- aqueous cleavage of the Si-O bond of Si(OH)3-OGe(OH)3 (a cluster model of SiGe's oxide) by water (helped by H3PO4), 3 additional explicit water molecules, 1 M etchant, associative mechanism: LC-ωPBE-D3(BJ)/SMD//B3LYP-D4 (remark: this method missed its lab check) Gibbs energy of the fourth transition state relative to the separated reactants (Si-O breaks, 25 °C) 76.3 kJ/mol, Gibbs energy of the product complex relative to the separated reactants (25 °C) 19.0 kJ/mol
- gas-phase reaction IrCp(CO)(PH3) → IrCp(CO) + PH3: a collision-limit estimate on CCSD(T)//PBE0-D3(BJ) (remark: not checked against measurements; a ground state's spin is unsure) log10 of an upper bound on the high-pressure rate constant in s⁻¹ (200 °C) -9.1, log10 of an upper bound on the high-pressure rate constant in s⁻¹ (300 °C) -4.3, log10 of an upper bound on the high-pressure rate constant in s⁻¹ (400 °C) -0.9
- N₂ molecule at an interstitial site in amorphous InGaZnO with an In:Ga:Zn ratio of 3:1:1, charge 0, as an N2 molecule, with N bonded to Zn at 2.47 Å, and N bonded to no metal: r²SCAN (remark: a learned potential made the glass) N-N bond length 1.096 Å, highest harmonic wavenumber of the defect's atoms, with the host held 2360 cm-1, mean Bader charge of that N -0.06 e
- amorphous SiOₓ with x = 1.5 (modelled as Si44O66), reaction Si-Si + NH3 → Si-NH2 + H-Si of one molecule with one Si-Si bond, at one 2.36 Å bond picked for a low product, with the attacked Si bonded to 2 O and 2 Si, and the leaving Si to 2 O and 2 Si at angles of 97°, 115° and 117° to the bond, with the molecule beside it, before it reacts: r2SCAN+rVV10 (remark: the glass is a bond-switching model) distance from the attacked Si to the leaving Si 2.47 Å, distance from the attacked Si to the molecule's N 2.10 Å, distance from the molecule's N to the transferred H 1.02 Å, distance from the leaving Si to the transferred H 5.04 Å
- the reaction RuHF4* + H* → RuF4* + H2* on Al-terminated RuAl(100): RPBE//rev-vdW-DF2 (remark: this method puts whole depositions too far uphill) reaction energy (each species adsorbed separately) 0.08 eV
- gas-phase reaction [WF5]2 → 2 WF5: a collision-limit estimate on PBE0-D3(BJ) (remark: not checked against measurements; a ground state's spin is unsure) log10 of an upper bound on the high-pressure rate constant in s⁻¹ (200 °C) 6.5, log10 of an upper bound on the high-pressure rate constant in s⁻¹ (300 °C) 8.9, log10 of an upper bound on the high-pressure rate constant in s⁻¹ (400 °C) 10.5
- one extra H2O molecule (intact or dissociated into two OH groups) in amorphous In-Ga-Zn-O (In:Ga:Zn = 3:1:2), mean over sites beside voids, Fermi level at the conduction band minimum, against water vapour: HISS (remark: a learned potential made the glass; not checked against measurements, and a related check on crystals missed; without dispersion) formation energy (charge 0, as two hydroxyls) -1.16 eV, formation energy (charge 0, as a whole molecule) -0.39 eV
- amorphous-phase InGaZnO₄, O atom (bonded to 1 In, 2 Ga and 1 Zn; 2.65 Å from the defect) at an O vacancy holding two H (charge +2; as one H on metal and a hydroxyl; the missing O was bonded to 2 Ga and 1 Zn; nearest metals Ga at 2.0 Å, Zn at 2.1 Å, Ga at 2.5 Å, Ga at 3.1 Å and In at 3.4 Å): LAK on r2SCAN geometries (remark: such values missed their lab check; a learned potential made the glass) quadrupole coupling C_Q of ¹⁷O 2.98 MHz
- amorphous HfO₂ surface with an OH density of 6.7 nm⁻², reaction [C6H5N]H* + Hf(OtBu)4 → [C6H5N]Hf(OtBu)3* + tBuOH (Hf(OtBu)4 = tetrakis(tert-butoxo)hafnium) at a full inhibitor layer of aniline (bound by aniline + OH* → C6H6N* + H2O; 4.2 per nm²), cell footprint 1.19 nm², gas pressure set to 10 Pa: transition-state theory on ωB97M-V//r2SCAN+rVV10 (remark: not checked against measurements; crowded by its periodic images; from a constrained structure, not a true saddle; one patch of a glass that a learned potential made; the products lie above the transition state; with estimated vibrations) log10 of the rate constant of the reaction from the adsorbed state in s⁻¹ (250 °C) -15.8
- reaction Al(dmap)* → Al* + dmap* on Al-terminated θ-CuAl2(001), dmap: 1-dimethylamino-2-propoxide: rev-vdW-DF2 (remark: DFT didn't follow the whole path) Al-N distance in the transition state (breaking bond) 2.15 Å, magnitude of the transition state's imaginary frequency (rigid slab) 176 cm-1, net Bader charge on the adsorbate in the transition state -0.44 e, zero-point correction to the forward barrier -0.02 eV
- amorphous In-Ga-Zn-O (In:Ga:Zn = 4:2:3), Zn atom (neighbours O at 1.85, 1.87 and 1.91 Å; nearest metal In at 3.01 Å; 2.28 Å from the defect) at an O vacancy (charge +2; the missing O was bonded to 1 In, 1 Ga and 2 Zn; nearest metals Zn at 2.3 Å, Zn at 2.3 Å, Ga at 2.9 Å, Ga at 3.2 Å and In at 3.7 Å): LAK ΔSCF on r2SCAN geometries (remark: not checked against measurements; a learned potential made the glass; includes a lasting rearrangement of the glass; without the cell's charged background, about 0.2 eV higher per unit of positive charge) core-level Zn 2p binding-energy shift (relative to its element's mean in the defect-free film) 0.66 eV
- a regular In-O bond near the interface of amorphous Al2O3 on amorphous InGaZnO4, 2.0 Å into the amorphous InGaZnO4 from interface 1, total charge 0, reaction: In-O + NH3 → In-NH2 + H-O: HSE (remark: one path at one site in one model; the bonds that change differ from those named; an end point may not be fully relaxed; more than one step, with one saddle converged; not checked against measurements) forward barrier 0.91 eV
- isolated system of one neutral hydrogen atom and one neutral oxygen atom, lowest-energy electronic solution found, head-on encounter, energy as E_CM: scalar-relativistic MP2 (remark: not checked against measurements) distance of closest approach (at 1000 eV) 0.0765 Å
- AlHF₂* dissociation to AlF₂* + H* at the (111) surface of iridium: RPBE//rev-vdW-DF2 (remark: a bond is so stretched that an adsorbate may be little more than its pieces; no saddle was found on the path) energy of the proposed path's top above the adsorbed reactant 0.20 eV
- Zr (space group P6₃/mmc, hexagonal), Sn solute atom at an Zr lattice site near the I2 SF on (0001): r²SCAN (remark: this method missed its lab check) change in the fault energy per 1% of sites (estimated for a dilute random solution) -21.6 mJ/m²
- diamond (C), substitutional Mg (Mg_C), defect charge +1, spin moment 3 μ_B, concentration 1·10²⁰ cm⁻³, neglecting scattering by free electrons and holes: r2SCAN + T-matrix and Boltzmann transport (remark: this method missed its lab check on dopants that give free carriers; leaves out scattering by the defect's spin or reorientation) lattice thermal conductivity at 200 K 1030 W/(m K), lattice thermal conductivity at 400 K 525 W/(m K), lattice thermal conductivity at 600 K 438 W/(m K)
- Br/Au(100) with 11.9 Br atoms nm⁻² adsorbed on the originally clean surface, reaction HBr(g) → Br(surface) + 1/2 H2(g), 1.34 nm² surface cell: rev-vdW-DF2//r2SCAN+rVV10 (remark: r2SCAN+rVV10 missed its lab check; a rebuilt layer, which a real surface needn't reach) mean reaction energy (from zero up to this coverage) -0.31 eV
- BPSG oxide with atomic ratios B/Si = 3/14 and P/Si = 2/14 (simulation cell Si₂₈B₆P₄O₇₅), one Ar atom, lowest-energy site in one cell, centered 2.93 Å from the nearest atom of the pristine glass, shortest contact Ar–O 3.09 Å: PBE0-D3(BJ) on r2SCAN+rVV10 geometries (remark: not checked against measurements; the glass is a bond-switching model) solution energy (from the free gas, negative if bound) -0.13 eV
- T-phase (P4mm) BaTiO₃ (001) layer between two grounded Pt (001) contacts, film: 17 cation layers, termination: TiO₂, biaxial strain: -2%, electrodes: Pt (fcc) strained to the film, model: abrupt single-domain: r2SCAN+rVV10 (remark: this method missed its lab check; sensitive to the k-mesh; carriers spilled into the film in r2SCAN+rVV10, so barriers and fields reflect a pinned band edge, not the interface; includes any change in the interface's bonding) change in the electron barrier on polarization switching (pointing away from the electrode minus toward it) 0.78 eV, change in the electron barrier on polarization switching (pointing away from the electrode minus toward it, scaled to a thick film) 0.92 eV, effective screening length 0.090 Å
- amorphous TiO₂ surface with an OH density of 4.1 nm⁻², reaction O-H* + HfCp2Cl2 → O-Hf(C5H5)2Cl* + HCl (HfCp2Cl2 = dichlorobis(cyclopentadienyl)hafnium), cell footprint 1.46 nm², gas pressure set to 10 Pa: transition-state theory on optB88-vdW//r2SCAN+rVV10 (remark: not checked against measurements; one patch of a glass that a learned potential made) Arrhenius activation energy of desorption of the gaseous product (250 °C) 0.59 eV, log10 of the rate constant of desorption of the gaseous product in s⁻¹ (250 °C) 9.5
- gaseous As(vinyl), name: vinylarsenic: ωB97X-D3(BJ) zero-point energy 1.130 eV, lowest harmonic wavenumber 282 cm-1, highest harmonic wavenumber 3233 cm-1
- amorphous In-Ga oxide (In:Ga = 1:1), In atom (bonded to 6 O; to 5 O without the defect; 2.61 Å from the defect) at an O vacancy (charge +2; the missing O was bonded to 2 In and 1 Ga; nearest metals In at 2.1 Å, Ga at 2.5 Å, In at 2.6 Å, In at 3.2 Å and In at 3.3 Å): HSE06 on r2SCAN geometries (remark: such values missed their lab check, which had only other elements; a learned potential made the glass; includes a lasting rearrangement of the glass) quadrupole coupling C_Q of ¹¹⁵In 192 MHz
- bare Ru(0001) vs. a-HfO₂ (6.7 OH/nm²), initial uptake of tricarbonyl(1,3-cyclohexadiene)ruthenium with no inhibitor, precursor pressure of 10 Pa: transition-state theory on optB88-vdW//r2SCAN+rVV10 (no better than guessing on published processes) (remark: r2SCAN+rVV10 missed its lab check on sticking probabilities; first steps on ideal surfaces, not a film's selectivity; one patch of a glass that a learned potential made; this approach missed its lab check on selectivity; uptake on Ru(0001) may be too high) log10 of the uptake rate on Ru(0001) over that on HfO2 (150 °C) 9.1, log10 of the uptake rate on Ru(0001) over that on HfO2 (250 °C) 8.4, log10 of the uptake rate on Ru(0001) over that on HfO2 (350 °C) 7.8
- fluorinated (1̄11) facet of m-ZrO₂ carrying 18.0 F per square nanometre, ligand transfer F* + SiCl2(CH3)2 → Cl* + SiFCl(CH3)2, which hands Cl to a top Zr atom (originally bonded to 5 F and 3 O), 1.33 nm² surface cell: transition-state theory on RPBE//r2SCAN+rVV10 (remark: r2SCAN+rVV10 missed its lab check on barriers; the products lie above the transition state; the starting site has a lower form; the surface is metastable, as it has a lower form) log10 of the rate of crossing the barrier in s⁻¹ (from the gas at 1 Torr, per free site, 150 °C) -21.2, log10 of the rate of crossing the barrier in s⁻¹ (from the gas at 1 Torr, per free site, 250 °C) -17.1, log10 of the rate of crossing the barrier in s⁻¹ (from the gas at 1 Torr, per free site, 350 °C) -14.3
- an O vacancy with added 2 F near the interface of amorphous HfO2 on amorphous In2O3, 6.5 Å into the amorphous In2O3 from interface 1: r²SCAN (remark: one site in one model; shallow levels aren't counted) stable charge with the Fermi level at the VBM of amorphous In2O3 1 e, stable charge with the Fermi level at the CBM of amorphous In2O3 0.00 e
- methylated amorphous SiO2 (a model of SiOCH), with 2.8 Si-CH3 and 1.4 OH per nm², reaction O-H* + SiMe2(C2H4CF3)(NMe2) → O-SiMe2(C2H4CF3)* + HNMe2 (SiMe2(C2H4CF3)(NMe2) = (dimethylamino)dimethyl(3,3,3-trifluoropropyl)silane), 1.45 nm² cell: ωB97M-V//r2SCAN+rVV10 (remark: not checked against measurements; one patch of a glass that a learned potential made; the slab may have a lower form) reaction energy (from the separated reactants to the adsorbed products) -1.63 eV, reaction energy (from the separated reactants to the separated products) -1.26 eV, desorption energy of the gaseous product 0.37 eV
- bare (110)-oriented molybdenum surface, surface Mo atom (bonded to H and 10 Mo, and to Si of the adsorbate; level with the adsorbate-free surface's top heavy atom; one of 3 alike) beside intact adsorbed SiH4, surface concentration Γ = 0.89 nm⁻²: r2SCAN+rVV10 (remark: partly dissociated, with a bond stretched by over 18%; at best metastable, as a reacted form is lower) bond length Mo-H 1.81 Å, shortest bond length Mo-Mo 2.70 Å, longest bond length Mo-Mo 3.19 Å, bond length Mo-Si (to the adsorbate) 2.51 Å
- Sc₃OsC₄ (space group C2/m, monoclinic), r2SCAN-relaxed structure, b < c < a: LAK + Boltzmann transport with a constant mean free path (remark: the same calculation in r2SCAN missed its lab check; may not be converged; so anisotropic that a polycrystal's value can lie far from the mean) ordinary weak-field Hall coefficient at 295 K (negative if electron-like) (averaged over directions) 1.77 ×10⁻¹⁰ m³/C
- Ru2Al3 (space group I4/mmm), stoichiometric crystal: RPBE + transition-state theory with r2SCAN vibrations (remark: the same calculation in r2SCAN missed its lab check on diffusion in compounds; uses lower magnetic states in which it wasn't relaxed; a lower path may exist) Arrhenius activation energy at 300 °C of the net-transport (not tracer) diffusivity of whole formula units (in the basal plane) 4.20 eV, log10 of the net-transport (not tracer) diffusivity of whole formula units in cm²/s at 100 °C (in the basal plane) -57.0, log10 of the net-transport (not tracer) diffusivity of whole formula units in cm²/s at 300 °C (in the basal plane) -37.2, log10 of the net-transport (not tracer) diffusivity of whole formula units in cm²/s at 400 °C (in the basal plane) -31.7
- the aqueous cleavage of the Si-N bond of SiF2-NH in the ring SiF2NH(SiH2NH)2 (a cluster model of silicon nitride) by water, 3 further explicit waters, in pure water, associative path: PBE0-D3(BJ)/SMD//B3LYP-D4 (remark: this method missed its lab check; ωB97M-V's Si-N barriers are far below those from measured etch rates) Gibbs energy barrier at 25 °C (largest rise from the reactants or any minimum reached first) 57.2 kJ/mol, log10 of the Eyring rate per bond in s⁻¹ (25 °C, in pure water) 2.8
- amorphous In-Ga-Zn-O (In:Ga:Zn = 1:1:2), In atom (bonded to 5 O; to 6 O without the defect; 3.28 Å from the defect) at an O vacancy (charge +2; the missing O was bonded to 2 In and 2 Zn; nearest metals Zn at 1.7 Å, In at 2.6 Å, Ga at 3.0 Å, Zn at 3.1 Å and Zn at 3.2 Å): r²SCAN (remark: not checked against measurements; a learned potential made the glass; includes a lasting rearrangement of the glass; without the cell's charged background, about 0.2 eV higher per unit of positive charge; with the core hole its sign may differ) initial-state In 1s binding-energy shift (relative to its element's mean in the defect-free film) -0.07 eV, initial-state In 1s binding-energy shift (relative to the same atom without the defect) -0.34 eV
- amorphous In-Zn-O with In:Zn = 1:1, H atom (neighbours Zn at 1.73 Å (which has 3 O), In at 2.14 Å (5 O), In at 2.23 Å (5 O); nearest O at 2.67 and 2.71 Å) at an O vacancy holding one H (charge +1; as H on metal; the missing O was bonded to 3 In and 1 Zn; nearest metals Zn at 2.0 Å, In at 2.2 Å, In at 2.2 Å, In at 2.7 Å and Zn at 3.3 Å): HSE06 on r2SCAN geometries (remark: such values missed their lab check, which had only other elements; a learned potential made the glass) quadrupole coupling C_Q of ²H 0.035 MHz, field-gradient asymmetry η 0.58